the gas-phase dissociation Htriaz → CH3CHNNNHCH(CH3)2 + CH3 (parent molecule: 1,3-diisopropyltriazene) was studied in ωB97M-V//ωB97X-D3(BJ) (remark: not checked against measurements), where its BDE at 0 K equals 2.96 eV.
Within B2GP-PLYP-D3(BJ)//ωB97X-D3(BJ), the reaction Ru(CO)(g) → Ru(g) + CO(g) (remark: not checked against measurements; an atom's spin-orbit lowering may be too small) is found to have a BDE at 0 K of 2.17 eV.
the gas-phase dissociation Ru(EtCp)(CO) → Ru(EtCp) + CO was studied in r2SCAN-D4//ωB97X-D3(BJ) (remark: not checked against measurements), where its BDE at 0 K equals 2.85 eV.
Within ωB97M-V//ωB97X-D3(BJ), the gas-phase dissociation CoCp(PH3) → Co(PH3) + Cp (remark: not checked against measurements; a ground state's spin is unsure) is found to have a BDE at 0 K of 3.96 eV.
Within r2SCAN-D4//ωB97X-D3(BJ), the gas-phase dissociation WEtCl5 → WEtCl4 + Cl (remark: not checked against measurements) is found to have a BDE at 0 K of 2.20 eV.
Within ωB97M-V//ωB97X-D3(BJ), the gas-phase dissociation As(OEt) → As + OEt (remark: not checked against measurements; a structure keeps a stray imaginary mode) is found to have a BDE at 0 K of 2.68 eV.
Within CCSD(T)//ωB97X-D3(BJ), the gas-phase dissociation CrOCl2 → CrOCl + Cl (remark: not checked against measurements; some of this molecule's thresholds have a large triples correction) is found to have a BDE at 0 K of 3.74 eV.
Within r2SCAN-D4//ωB97X-D3(BJ), the dissociation of gaseous Pt(CO)₂(OH₂) into Pt(CO)(OH₂) and CO (remark: not checked against measurements) is found to have a BDE at 0 K of 1.20 eV.
the YH + H channel of gas-phase YH₂ dissociation was studied in PBE0-D3(BJ)//ωB97X-D3(BJ) (remark: not checked against measurements), where its BDE at 0 K equals 2.71 eV.
Within r2SCAN-D4//ωB97X-D3(BJ), the gas-phase dissociation BeS → Be + S (remark: not checked against measurements) is found to have a BDE at 0 K of 3.59 eV.
the CO + O channel of gas-phase CO₂ dissociation was studied in ωB97M-V//ωB97X-D3(BJ) (remark: not checked against measurements), where its BDE at 0 K equals 5.44 eV.
Within PBE0-D3(BJ)//ωB97X-D3(BJ), the gas-phase dissociation GaMe(iBu) → Ga(iBu) + CH3 (remark: not checked against measurements) is found to have a BDE at 0 K of 1.54 eV.
the gas-phase dissociation MoO2F2 → MoO2F + F was studied in r2SCAN-D4//ωB97X-D3(BJ) (remark: not checked against measurements), where its BDE at 0 K equals 5.80 eV.
the CN + F channel of gas-phase FCN dissociation (parent molecule: cyanogen fluoride) was studied in PBE0-D3(BJ)//ωB97X-D3(BJ) (remark: not checked against measurements), where its BDE at 0 K equals 5.41 eV.
the TiH + O channel of gas-phase Ti(O)H dissociation was studied in B2GP-PLYP-D3(BJ)//ωB97X-D3(BJ) (remark: not checked against measurements), where its BDE at 0 K equals 7.17 eV.
the SnF₃(PH₃) + F channel of gas-phase SnF₄(PH₃) dissociation was studied in ωB97M-V//ωB97X-D3(BJ) (remark: not checked against measurements), where its BDE at 0 K equals 4.67 eV.
the gas-phase dissociation SO2Br2 → SOBr2 + O was studied in B2GP-PLYP-D3(BJ)//ωB97X-D3(BJ) (remark: not checked against measurements), where its BDE at 0 K equals 3.85 eV.
Within PBE0-D3(BJ)//ωB97X-D3(BJ), the gas-phase dissociation SnMe2Cl2 → SnMe2Cl + Cl (remark: not checked against measurements) is found to have a BDE at 0 K of 4.00 eV.
Within r2SCAN-D4//ωB97X-D3(BJ), the YCl₂(OH₂) + Cl channel of gas-phase YCl₃(OH₂) dissociation (remark: not checked against measurements) is found to have a BDE at 0 K of 5.56 eV.
Within PBE0-D3(BJ)//ωB97X-D3(BJ), the gas-phase dissociation Te(SMe)2 → Te(SMe) + SMe (remark: not checked against measurements) is found to have a BDE at 0 K of 2.12 eV.
Within ωB97M-V//ωB97X-D3(BJ), the gas-phase dissociation AuMe(N2) → AuMe + N2 (remark: not checked against measurements) is found to have a BDE at 0 K of 0.60 eV.
the gas-phase dissociation NiCl2(NH3) → NiCl2 + NH3 was studied in PBE0-D3(BJ)//ωB97X-D3(BJ) (remark: not checked against measurements), where its BDE at 0 K equals 1.20 eV.
the gas-phase dissociation Ir(C5Me5)(C2H4)2 → Ir(C5Me5)(C2H4) + C2H4 was studied in ωB97M-V//ωB97X-D3(BJ) (remark: not checked against measurements), where its BDE at 0 K equals 2.08 eV.
Within r2SCAN-D4//ωB97X-D3(BJ), the Zr(OH) + O channel of gas-phase ZrO(OH) dissociation (remark: not checked against measurements) is found to have a BDE at 0 K of 7.94 eV.